DFT results

| compound | space group | system | method | remark | result |
|---|---|---|---|---|---|
| MoPt2Cu | Pmmm, no. 47 | - | WC | - | density of states within about 0.2 eV of the Fermi energy 0.754 states/eV per atom; average v_F 4.350 10⁵ m/s |
| Ta2Co | I4/mcm, no. 140 | biaxially strained by -3% in the (001) plane | r²SCAN | - | density of states within about 0.2 eV of the Fermi energy 0.807 states/eV per atom; energy difference ΔE with respect to the unstrained lattice 41.85 meV atom⁻¹; average in-plane stress (σ_xx + σ_yy)/2 (tensile > 0) -15.09 GPa |
| Ca2CuPtN | P4/mmm, no. 123 | - | r²SCAN | - | density of states within about 0.2 eV of the Fermi energy 0.117 states/eV per atom; polycrystalline shear modulus in the Voigt-Reuss-Hill approximation 49.45 GPa; Young's modulus (Voigt–Reuss–Hill average) 125.0 GPa; single-crystal elastic constant C11 154.6 GPa; single-crystal elastic constant C12 37.23 GPa; single-crystal elastic constant C13 47.15 GPa |
| VPd2Ag | P4/mmm, no. 123 | - | vdW-DF-C09 | - | density of states within about 0.2 eV of the Fermi energy 0.850 states/eV per atom; average v_F 3.924 10⁵ m/s |
| W8NbMo | P-1 | -4.5% biaxial strain in the (001) plane, other dimensions held | HSE12s+SOC | doubtful | density of states within about 0.2 eV of the Fermi energy 0.325 states/eV per atom |
| CuAl | P6/mmm, no. 191 | - | SCAN | - | density of states within about 0.2 eV of the Fermi energy 0.263 states/eV per atom |
| TaCu2 | P63/mmc, no. 194 | - | optPBE-vdW | - | density of states within about 0.2 eV of the Fermi energy 0.767 states/eV per atom |
| RhSn2 | I4/mcm, no. 140 | biaxially strained by +2% in the (001) plane | r²SCAN | - | density of states within about 0.2 eV of the Fermi energy 0.371 states/eV per atom; average in-plane stress (σ_xx + σ_yy)/2 (tensile > 0) 4.548 GPa |
| BaAsF | Cmcm, no. 63 | biaxially strained by +1% in the (001) plane | HSE06 | doubtful | density of states within about 0.2 eV of the Fermi energy 0.161 states/eV per atom |
| ZrCoNiSi2 | I-4m2 | -2% uniaxial strain along [001] | OFR2 | - | density of states within about 0.2 eV of the Fermi energy 0.477 states/eV per atom; electron spin polarization in an energy window around E_F 2.54 %; largest local magnetic moment (spin contribution) 0.719 Bohr magnetons; energy difference ΔE with respect to the unstrained lattice 3.258 meV atom⁻¹; uniaxial stress (tension positive) -4.367 GPa |
| ScGeS | P4/nmm, no. 129 | same cell size and shape as YGeS | HSE06 | - | density of states within about 0.2 eV of the Fermi energy 0.285 states/eV per atom |
| ScGa2 | P6/mmm, no. 191 | - | r²SCAN | - | density of states within about 0.2 eV of the Fermi energy 0.368 states/eV per atom; average v_F 6.138 10⁵ m/s; free-carrier plasma energy averaged over all directions 4.845 eV; in-plane Drude plasma frequency 4.329 eV; intraband plasma energy for polarisation parallel to the c axis 5.739 eV; product of resistivity and electron mean free path, averaged over directions 14.64 10⁻¹⁶ Ω m² |
| HfPdNiGa | F-43m, no. 216 | - | HISS | - | density of states within about 0.2 eV of the Fermi energy 0.437 states/eV per atom; average v_F 5.115 10⁵ m/s |
| CrB-type VB | Cmcm | -1.6% uniaxial strain along [010] | MN12-L | - | density of states within about 0.2 eV of the Fermi energy 0.270 states/eV per atom; average v_F 4.078 10⁵ m/s |
| Ta2Pd | I4/mmm, no. 139 | - | r²SCAN | - | density of states within about 0.2 eV of the Fermi energy 0.867 states/eV per atom; average v_F 4.048 10⁵ m/s |
| MoNi | Pmma, no. 51 | - | r²SCAN | - | density of states within about 0.2 eV of the Fermi energy 0.828 states/eV per atom; average v_F 3.559 10⁵ m/s; free-carrier plasma energy averaged over all directions 5.424 eV; product of resistivity and electron mean free path, averaged over directions 7.962 10⁻¹⁶ Ω m² |